[DFT (r2SCAN)] GaIn₅Mg₆ in Cmmm, no. 65: energy of formation = -0.13 eV per atom
[DFT (r2SCAN)] MnRuIrGa in F-43m: energy of formation = -0.45 eV per atom
[DFT (r2SCAN)] CrPt6Ga in P4/mmm: energy of formation = -0.39 eV per atom
[DFT (r2SCAN)] In₅Y₄Sr in P4/mmm, no. 123: energy of formation = -0.59 eV per atom
[DFT (r2SCAN)] AlBiSr₂O₆ in P2₁/c, no. 14: energy of formation = -2.48 eV per atom
[DFT (r2SCAN)] Sc2Ti4Ni3N3 in C2/c: energy of formation = -1.19 eV per atom
[DFT (r2SCAN)] Ir₃Rh₃Hf₂ in Pmmm, no. 47: energy of formation = -0.82 eV per atom
[DFT (r2SCAN)] V₃CrMgS₈ in R3m, no. 160: energy of formation = -1.15 eV per atom
[DFT (r2SCAN)] Sn₂Ni₂NbSc in R3m, no. 160: energy of formation = -0.58 eV per atom
[DFT (r2SCAN)] Ir₉CoFe₂ in P4/mmm, no. 123: energy of formation = -0.04 eV per atom
[r2SCAN+rVV10] Rb2LaNpSe4 in P2/m: energy of formation = -1.94 eV per atom
[DFT (r2SCAN)] Pd₅Mg₂As in Pbam, no. 55: energy of formation = -0.61 eV per atom
[r2SCAN+rVV10] B2 europium telluride: energy of formation = -1.72 eV per atom [experiment: EuTe (Fm-3m): formation enthalpy = -389.9 kJ/mol]
[DFT (r2SCAN)] Sc2RuIn3 in P63/mmc: energy of formation = -0.37 eV per atom
[r2SCAN+U] Pu₄KCl₁₂ in Im3̄, no. 204: energy of formation = -2.38 eV per atom
[DFT (r2SCAN)] YMoB4 in Pbam: energy of formation = -0.67 eV per atom
[DFT (r2SCAN)] Dy2Si2O7 in P-1: energy of formation = -3.52 eV per atom
[DFT (r2SCAN)] Ba₂LiSi₃ in Fddd, no. 70: energy of formation = -0.52 eV per atom
[r2SCAN+U] RaCo2(PO4)2·H2O in C2: energy of formation = -2.19 eV per atom
[DFT (r2SCAN)] Rh₅Sc₄Ca in P4/mmm, no. 123: energy of formation = -0.94 eV per atom
[r2SCAN+rVV10] AgCuZnSnTe4 in I-4: energy of formation = -0.23 eV per atom
[r2SCAN+rVV10] C₁₆H₁₁F₃O in P1̄, no. 2: energy of formation = -0.25 eV per atom
[r2SCAN+U] Mg2FeTaO6 in R3: energy of formation = -2.79 eV per atom
[DFT (r2SCAN)] Al₂Au₉Ca₃ in Immm, no. 71: energy of formation = -0.60 eV per atom